DFT results

HSE06 gives ZnGa2Se3Te in C2 an energy of formation of -0.69 eV per atom.
r²SCAN gives a VW(100) slab in P4/nmm (9.2 Å film) a surface energy of 3.66 J/m².
PET-OMat-S (machine-learned potential) predicts that KRbTiBrCl5 in Imm2 has a volume of 30.0 Å³ per atom.
HSE06+D3 predicts that HfPt3Se8 in C2/m has a calculated smallest direct gap of 1.093 eV.